Computed values

harmonic transition-state theory on r²SCAN+rVV10//rev-vdW-DF2 run on the reaction 2 NH* → NH2* + N* on N/Ti-terminated TiN(100) (remark: the same calculation in rev-vdW-DF2 missed its lab check on barriers) finished: log10 of the forward rate constant in s⁻¹ (200 °C, per site at unit coverages) = -0.5, log10 of the forward rate constant in s⁻¹ (300 °C, per site at unit coverages) = 1.6, log10 of the forward rate constant in s⁻¹ (400 °C, per site at unit coverages) = 3.2, log10 of the backward rate constant in s⁻¹ (300 °C, per site at unit coverages) = 6.3
harmonic transition-state theory on RPBE//rev-vdW-DF2 run on CH3CHCHC* → CH3CCHC* + H* on the Al-terminated θ-CuAl2(001) surface finished: log10 of the forward rate constant in s⁻¹ (200 °C) = 0.0, log10 of the forward rate constant in s⁻¹ (300 °C) = 2.4, log10 of the forward rate constant in s⁻¹ (400 °C) = 4.0
harmonic transition-state theory on rev-vdW-DF2 run on the reaction CHCHCHC* → CCHCHC* + H* on Ni(111) (remark: this method missed its lab check on barriers) finished: log10 of the forward rate constant in s⁻¹ (200 °C) = 8.8, log10 of the forward rate constant in s⁻¹ (300 °C) = 9.6, log10 of the forward rate constant in s⁻¹ (400 °C) = 10.2, log10 of the backward rate constant in s⁻¹ (300 °C, per site at unit coverages) = 8.3
harmonic transition-state theory on rev-vdW-DF2 run on formation of RuO* and chd* from RuO(chd)* on the Ru(10-11) facet, chd: 1,3-cyclohexadiene (remark: this method missed its lab check on barriers; the path may rise further; only an estimate, as no saddle converged) finished: log10 of the forward rate constant in s⁻¹ (200 °C) = 1.1, log10 of the forward rate constant in s⁻¹ (300 °C) = 3.2, log10 of the forward rate constant in s⁻¹ (400 °C) = 4.6, log10 of the backward rate constant in s⁻¹ (300 °C, per site at unit coverages) = 2.2
harmonic transition-state theory on optB88-vdW//rev-vdW-DF2 run on reaction of adsorbed cyclo[C(CHCH3)CHCHCHCHCH] with adsorbed O to adsorbed cyclo[C(CHCH2)CHCHCHCHCH] and OH on Mo(321) (remark: the same calculation in rev-vdW-DF2 missed its lab check on barriers) finished: log10 of the forward rate constant in s⁻¹ (200 °C, per site at unit coverages) = -0.5, log10 of the forward rate constant in s⁻¹ (300 °C, per site at unit coverages) = 1.8, log10 of the forward rate constant in s⁻¹ (400 °C, per site at unit coverages) = 3.4, log10 of the backward rate constant in s⁻¹ (300 °C, per site at unit coverages) = 5.0
harmonic transition-state theory on RPBE//rev-vdW-DF2 run on O atom transfer from adsorbed CH3O to the Si-terminated TaSi2(10-12) surface, leaving CH3* (remark: a structure isn't fully relaxed; the surface itself rearranges) finished: log10 of the forward rate constant in s⁻¹ (200 °C) = 0.0, log10 of the forward rate constant in s⁻¹ (300 °C) = 2.4, log10 of the forward rate constant in s⁻¹ (400 °C) = 4.1
harmonic transition-state theory on r²SCAN+rVV10//rev-vdW-DF2 run on reaction cyclo[CCCHCHCH]* → CHCHCHCC* on Ni/Si-terminated NiSi(111) precovered with 13.0 Si per nm², 1.16 nm² cell (remark: the same calculation in rev-vdW-DF2 missed its lab check on clean surfaces' barriers; the surface itself rearranges) finished: log10 of the forward rate constant in s⁻¹ (200 °C) = -11.5, log10 of the forward rate constant in s⁻¹ (300 °C) = -7.2, log10 of the forward rate constant in s⁻¹ (400 °C) = -4.2, log10 of the backward rate constant in s⁻¹ (300 °C) = 2.4
harmonic transition-state theory on rev-vdW-DF2 run on surface reaction CpH_ads → Cp_ads + H_ads on NbSi2(10-12) with Si termination (remark: this method missed its lab check on barriers; the surface itself rearranges) finished: log10 of the forward rate constant in s⁻¹ (200 °C) = 4.5, log10 of the forward rate constant in s⁻¹ (300 °C) = 6.2, log10 of the forward rate constant in s⁻¹ (400 °C) = 7.4, log10 of the backward rate constant in s⁻¹ (300 °C, per site at unit coverages) = 4.6, log10 of the reaction probability per collision from the gas (300 °C) = -0.6
harmonic transition-state theory on rev-vdW-DF2 run on splitting of SiH2CH3* into CH3* and SiH2* on the Mo3Si(110) surface with silicon as the outermost layer (remark: this method missed its lab check on barriers) finished: log10 of the forward rate constant in s⁻¹ (200 °C) = 1.6, log10 of the forward rate constant in s⁻¹ (300 °C) = 3.5, log10 of the forward rate constant in s⁻¹ (400 °C) = 4.8, log10 of the backward rate constant in s⁻¹ (300 °C, per site at unit coverages) = 5.1
harmonic transition-state theory on RPBE//rev-vdW-DF2 run on reaction Co(CH3N(CH3)CH2CHN(CH3)CH3)Cl* → Co(CH3N(CH3)CH2CHN(CH3)CH3)* + Cl* on Co(0001) finished: log10 of the forward rate constant in s⁻¹ (200 °C) = 10.9, log10 of the forward rate constant in s⁻¹ (300 °C) = 11.2, log10 of the forward rate constant in s⁻¹ (400 °C) = 11.4, log10 of the backward rate constant in s⁻¹ (300 °C, per site at unit coverages) = 9.9
harmonic transition-state theory on RPBE//rev-vdW-DF2 run on CCHCH(C)O(ads) → CCHO(ads) + CHC(ads) on Ir(211) finished: log10 of the forward rate constant in s⁻¹ (200 °C) = 8.1, log10 of the forward rate constant in s⁻¹ (300 °C) = 9.1, log10 of the forward rate constant in s⁻¹ (400 °C) = 9.9, log10 of the backward rate constant in s⁻¹ (300 °C, per site at unit coverages) = -2.4
harmonic transition-state theory on optB88-vdW//rev-vdW-DF2 run on H-transfer step from adsorbed CHCCHO to the Cu(111) surface, CHCCHO* → CHCCO* + H* (remark: the same calculation in rev-vdW-DF2 missed its lab check on barriers) finished: log10 of the forward rate constant in s⁻¹ (200 °C) = 2.4, log10 of the forward rate constant in s⁻¹ (300 °C) = 4.3, log10 of the forward rate constant in s⁻¹ (400 °C) = 5.7, log10 of the backward rate constant in s⁻¹ (300 °C, per site at unit coverages) = 6.5, log10 of the reaction probability per collision from the gas (300 °C) = -0.2